DFT results

Compound  Symmetry  System  Functional  Remark  Conduction band minimum below the vacuum level [eV]
GaAl2As2Sb  Imm2  (010) surface, 12.4 Å film  HSE06  -  3.90
AgCuF6  R-3  (10-10) surface, 4.5 Å film  r2SCAN  -  8.34
ordered In0.5Al0.5P  I-42d  (1 1 0) surface plane, 8.0 Å slab  vdW-DF-cx  -  4.12
ordered HfS0.5Se1.5  Pmn2_1  free-standing 2D crystal, layer count 1  LDA  -  5.31
TlAsTe2  R3m  (11-20) surface plane, 4.2 Å slab  r2SCAN  -  3.79
NaSbS2  -  (001)-oriented slab, thickness ≈ 11 Å  PBEsol  -  4.25
CuBaAs  P2_13  (0 0 1) surface plane, 9.9 Å slab  PBEsol  -  2.15
ZrLi2O3  Cmmm  (0 1 0) surface plane, 14.2 Å slab  HSE12s  -  1.70
CsTlCu2Cl4  I222  (010) surface, 4.0 Å film  LDA  -  2.35
CaSb  P6_3/mmc  (10-10) surface plane, 8.2 Å slab  HSE06  -  2.92
AgCaAsO4  I-4  (1 0 0) surface plane, 5.6 Å slab  r2SCAN  -  3.42
ordered Hf0.5Ti0.5S2  C2/m  free-standing 2D crystal, 4 layers thick  r2SCAN+D3(BJ)  -  5.77
Cs2SbOF5  I4mm  (100) surface, 12.6 Å film  r2SCAN  -  2.43
AlGa3Sc2N6  Cmmm  (0 1 0) surface plane, 12.8 Å slab  TM  -  3.22
PbB2Se4  I422  (1 0 0) surface plane, 14.8 Å slab  r2SCAN  -  3.81
SnLa2Se5  Pbam  (1 0 0) surface plane, 8.1 Å slab  LDA  -  5.60
ordered Cd0.5Zn0.5Se  Pmn2_1  (1 0 0) surface plane, 6.2 Å slab  optPBE-vdW  -  4.31
CdHg4Se3Te2  Imm2  (100) surface, 4.5 Å film  LDA  -  4.18
TiSiC2  P-4m2  (1 0 0) surface plane, 11.1 Å slab  HSE12s  -  3.75
α-PbCl2-type MnF2  -  (0 0 1) surface plane, 3.4 Å slab  PBEsol  not the ground state  3.33
PdAg2O2  C2/m  (1 1 0) surface plane, 5.6 Å slab  LDA  -  5.60
ordered Ga0.6Al0.4P0.8Sb0.2  R3m  (11-20) surface plane, 5.9 Å slab  PBEsol  -  5.04
ordered ZnS0.6Se0.4  Imm2  (1 0 0) surface plane, 5.8 Å slab  HSE06  -  3.25
AlGa4InSb6  Cm  (0 1 0) surface plane, 6.5 Å slab  MS0  -  4.40